compound  symmetry  system  theory  remark  result
hydroxylated wurtzite ZnO(10-10), with 3.0 terminal OH, 3.0 bridging OH and 3.0 H2O per nm²  -  F atom (in F5W; bonded to W; accepting an H bond from O; one of 4 alike) of the adsorbed product of the step O-H* + WF6 → O-WF5* + HF, coverage 0.75 per nm²  HSE06 ΔSCF on r2SCAN+rVV10 geometries  not checked against measurements; the product may have lower forms; less sure, as electrons probably drifted into a level that the hole pulls down  F 1s binding energy minus that of F bonded to W in gaseous WF6 -2.63 eV
Ge(111), with one H on each top Ge atom  -  reaction Ge-H* + ZnEt2 → Ge-ZnEt* + C2H6 (ligand exchange on a hydrogen-ended surface), 1.25 nm² cell  ωB97M-V//r2SCAN+rVV10 with a CCSD(T) cluster correction  not checked against measurements  pre-reaction adsorption energy, negative when bound -0.47 eV; net reaction energy including product desorption, from separated reactants to separated products -1.24 eV; energy of the adsorbed products relative to the separated reactants, before desorption -1.51 eV; desorption energy of the gaseous product 0.27 eV
polar orthorhombic ZrO2 (space group 29) with cation-site Y at 12.5% and compensating O vacancies on 3.12% of the O sublattice  -  (001) film at -2% biaxial strain, one quasi-random Zr28Y4O62 cell  r2SCAN+rVV10  not checked against measurements; a more distorted form of the stress-free polar phase is lower  ε_∞ (mean) 4.86
C diffusion along the Σ7 (0001) twist grain boundary in hcp Ru  -  -  r2SCAN meta-GGA  this method missed its lab check  segregation energy from the Ru lattice interior, most stable bulk site as reference (negative = stable segregation) -1.35 eV
bare monoclinic HfO2(-111)  -  recoil ejection of Hf from the surface, kick 25° from the outward normal at a random open azimuth to the Hf atom, which has 6 Hf-O bonds to the surface and lies 0.91 Å below the highest atom, 1.31 nm² cell at 0 K, one trajectory after a recoil of 28.91 eV, the departing fragment being the kicked atoms with any ligands that hung on them, less any that have broken away  r2SCAN molecular dynamics  may be off, as the trajectory didn't conserve energy well  rise of the departing fragment at 11.1 fs 0.55 angstrom; rise of the departing fragment at 21.53 fs 1.04 angstrom; rise of the departing fragment at 32.93 fs 1.54 angstrom; rise of the departing fragment at 44.68 fs 2.01 angstrom; rise of the departing fragment at 59.83 fs 2.57 angstrom; rise of the departing fragment at 74.12 fs 3.02 angstrom
cubic indium phosphide  F-43m  In on the P site, charge 0, spin 1, about C3v symmetry, nucleus: In with 3 P at 2.56 to 2.57 Å and 1 In at 2.65 Å, 2.65 Å from the atom with the most spin  PBEsol on HSE06 geometries  the isotropic part lacks core polarization  ¹¹⁵In isotropic hyperfine constant -87.7 MHz; axial component of the ¹¹⁵In hyperfine tensor, (A∥ − a_iso)/2 -0.57 MHz
RuTi  Pm-3m  Ge migration by the vacancy mechanism, on Ti's site, paired with a vacancy of Ti  PBEsol on r2SCAN geometries  not checked against measurements  E_b(solute–vacancy), with E_b > 0 for attraction -0.01 eV
abstraction ZrF4(g) + GeH3(g) → ZrF3(g) + GeH3F(g)  -  -  ωB97X-D3(BJ)  -  activation entropy ΔS‡ at 298 K and 1 bar for the doublet pathway from isolated reactants -135.1 J/(mol K); zero-point energy correction to the activation enthalpy from separated reactants (doublet pathway) 8.1 kJ mol⁻¹
Au  Fm-3m  Mo on Au's site  optB86b-vdW on r2SCAN geometries  -  Mo site moment, m(Mo) 1.40 Bohr magnetons
ruthenium replacing one tantalum atom 0.9 Å below the nitrogen-terminated (10-11) face of ε-phase TaN  -  -  r2SCAN+rVV10 on rescaled rev-vdW-DF2 geometries  the same calculation in rev-vdW-DF2 missed its lab check on pure metals  E_sub (Ru replacing Ta, solid Ru and Ta as references) 2.23 eV; E_seg (vs. equivalent site 3.3 Å deep, negative when this site is preferred) -0.90 eV
Ir(acac)(CO)2 adsorbed on Ir(211) precovered with 1.6 acac per nm²  -  1.82 nm² cell, acac: acetylacetonate  rev-vdW-DF2  this method missed its lab check on clean surfaces; the layer rearranges into a higher form than its reference, and a lower one may exist; the layer has a lower arrangement that the search missed; the search may have missed a lower arrangement of the layer  adsorption energy E_ads (negative = bound) -3.42 eV; ΔΔE_ads vs. clean surface (positive = weaker binding) 0.94 eV
amorphous InGaZnO4 of low density (4.75 g/cm³)  -  O atom (neighbours In at 2.08 Å (which has 4 O), In at 2.10 Å (4 O), In at 2.17 Å (5 O); 2.58 Å from the defect) at an O vacancy holding one H (charge +1; as H on metal; the missing O was bonded to 2 In and 1 Ga; nearest metals Ga at 1.7 Å, In at 2.2 Å, In at 2.3 Å, Ga at 3.0 Å and Zn at 3.1 Å)  LAK ΔSCF on r2SCAN geometries  not checked against measurements; a learned potential made the glass; without the cell's charged background, about 0.2 eV higher per unit of positive charge  XPS chemical shift ΔE_b of the O 1s level relative to its mean in the defect-free film -0.11 eV
TiSi2 (titanium disilicide)  Fddd  randomly distributed substitutional Ru on Ti sites, 2.9 per 100 lattice sites, or 9% of the Ti sites  DFT (PBEsol)  -  typical Ru–Ru NN distance 4.37 angstrom; typical distance d(Ru–Ti) to the closest Ti atom 3.16 angstrom; typical distance d(Ru–Si) to the closest Si atom 2.50 angstrom; typical Ti–Ti NN distance 3.15 angstrom; typical distance d(Ti–Si) to the closest Si atom 2.52 angstrom; typical Si–Si NN distance 2.50 angstrom
α-cristobalite SiO2(101) surface with 4.9 single silanol groups per nm²  -  Si atom (in C6H18ClInSbSi2; bonded to 3 C and Sb; one of 2 alike) of the adsorbed product of the step O-InCl2* + Sb(SiMe3)3 → O-InCl(Sb(SiMe3)2)* + SiMe3Cl (earlier: InCl3 monomer binds at O-H and loses Cl as HCl), coverage 0.61 per nm²  PBEsol ΔSCF on r2SCAN+rVV10 geometries  its lab check passed, but had no case like this; the product may have lower forms; less sure, as electrons probably drifted into a level that the hole pulls down  E_B(Si 2p3/2) (adsorbate-free surface E_vac = 0, calibrated to one experimental line) 105.74 eV; binding energy offset of the silicon 2p3/2 photoemission peak from the substrate's own peak -2.66 eV
TiSi (titanium monosilicide)  Pnma  Ar_i migration, in the slowest direction, along [001]  RPBE + harmonic transition-state theory on rescaled r2SCAN geometries and vibrations  not checked against measurements; the small cell strains the interstitial, raising its energy; the small cell strains the saddle, raising its energy; the barrier for three-dimensional diffusion is at rougher settings; one hop wasn't confirmed by a DFT saddle, so a barrier may be higher; most of the impurity would be trapped at vacancies, so a measured diffusivity would be lower  log10 diffusivity (m²/s, T = 100 °C) -32.8; log10 diffusivity (m²/s, T = 400 °C) -21.1; log10 diffusivity (m²/s, T = 800 °C) -15.7; diffusion E_a (local Arrhenius slope, 400 °C) 1.95 eV; base-10 logarithm of the Arrhenius prefactor for diffusion in m²/s at 400 °C -6.5
WC  P-6m2  interstitial S, another low site, S takes a site of C and pushes that atom out, S next to 6 W and 9 C, host C displaced off the lattice sites, 0.05 Å from the nearest ideal C site  r2SCAN meta-GGA  -  lowest of the three local vibrational mode energies of S (host atoms fixed) 58 meV; ħω_2 of S in the frozen host (ω_1 ≤ ω_2 ≤ ω_3) 58 meV; highest vibrational mode energy ħω of S (host atoms fixed) 61 meV